When the (0001) facet of ilmenite-type ZnSnO3 (14.0 Å thin film) is calculated with PBEsol, the conduction band minimum below the vacuum level is 5.10 eV.
When neutral antisite In on the Sb sublattice (site 1 of 6) in triclinic In2Ga3AlSb6 in P1, #1 (24 atoms per supercell) is calculated with PBE, the mean outward relaxation of the nearest neighbours around the defect is -0.002 Å and the greatest distance moved by any host atom is 0.099 Å.
When a neutral N interstitial in BN in F-43m (32-atom cell) is calculated with r2SCAN+rVV10, the total magnetization of the cell is 1 Bohr magnetons and the maximum atom-resolved spin moment is 0.340 Bohr magnetons.
We ran r²SCAN on the (001) facet of cubic AlN in Fm-3m, #225 (10.1 Å thin film) and found that its IP is 4.93 eV. In experiments on AlN (P63mc), the ionisation energy is 9.5 eV (air-exposed epitaxial film, unchanged after sputter and anneal, synchrotron ARUPS).
We ran LDA on the (100) facet of orthorhombic PdAuSn8 in C222, #21 (9.9 Å thin film) and found that its surface energy γ is 0.96 J m-2.
When a nanosheet of Hf2SnS3Se3 is calculated with HSE06, the calculated band gap is 1.27 eV.
We ran PBEsol on cubic IrPd3 in Pm-3m, #221 and found that its volume is 14.3 Å³ per atom.
We ran revTPSS on a nanosheet of Sb4Se3Te3 and found that its IP is 5.11 eV.
We ran PBEsol on the (11-20) facet of hexagonal Co3Ge2 in P-6m2, #187 (7.7 Å thin film) and found that its net magnetization is 0.47 μ_B/atom.
We ran SCAN on monoclinic NaLiV2O6 in C2/c, #15 (remark: doubtful: it includes the strain energy of another functional's geometry) and found that its mixing enthalpy with respect to C2/c NaVO3 and C2/c LiVO3 is -11.77 meV per atom.
When monoclinic Ti2Sn2S5Te3 in Pm, #6 is calculated with PBE+D3(BJ), the lattice constant a is 6.491 Å, the length of lattice vector b is 3.622 Å, the lattice constant c is 12.12 Å and the angle β between the conventional lattice vectors a and c is 90.22 degrees.
We ran PET-OMAD-S (machine-learned potential) on a nanosheet of TaMoTe4 and found that its heat of formation is -0.29 eV atom⁻¹.
We ran PBE on a nanosheet of orthorhombic Pb3SnO4 in Pmm2, #25 (1 monolayer) (remark: doubtful) and found that its conduction band minimum below the vacuum level is 2.50 eV.
When monoclinic TaNbP2 in Pc, #7 is calculated with PET-OMAD-S (machine-learned potential) (remark: without LO-TO splitting), the top zone-centre optical mode is 397 cm^-1.
We ran PBE0@PBE on the (110) surface of 3C-SiC in F-43m (6.2 Å film, hydrogen-capped) and found that its calculated minimum direct energy gap is 4.083 eV. When bulk SiC (cubic, F-43m) is measured, the smallest direct gap is 6.0 eV (300 K).
We ran MACE-MPA-0 (machine-learned potential) on the (11-20) facet of trigonal MgCdSe2 in P3m1, #156 (4.3 Å thin film) and found that its surface energy γ is 0.29 J m-2.